{"formula": "hydrogen fluoride", "sg": "Cmc21, #36", "xc": "PBE0", "volume [Å³ per atom]": 11.2}